Simulation summary

## pristine W(110), HfCl4 adsorbed on a full inhibitor layer of 3-hexyne (bound by hexyne → C6H9* + ½ H2; 3.4 per nm²), less one molecule per cell,, 1.48 nm² surface unit cell
r2SCAN+rVV10 results
shortest chlorine–tungsten distance, from the molecule to the surface: 3.36 Å
precursor Hf height relative to the top of the undisturbed layer (highest heavy atom): 1.2 Å
Bader charge of the adsorbate: -0.06 e